Computed values

| Formula | Case | Functional | Remark | Energy to move an interstitial solute from bulk Mo to the free surface, solute as found on cleavage (negative if bound) [eV] |
|---|---|---|---|---|
| oxygen at the Σ5 (210)[001] symmetric tilt grain boundary in bcc molybdenum | one solute atom per 0.89 nm² | r²SCAN | not checked against measurements | -4.16 |